[DFT (r2SCAN)] K₂NaNb₂O₂(PO₄)₃ (space group Cc, no. 9): theoretical density = 3.37 g/cm3, decomposition energy (negative if stable) = 41 meV/atom, cohesive energy (E_coh) = 5.56 eV per atom
[r2SCAN+rVV10] KSrBi (space group P4/nmm): theoretical density = 4.13 g/cm3, decomposition energy (negative if stable) = 55 meV/atom, cohesive energy (E_coh) = 2.63 eV per atom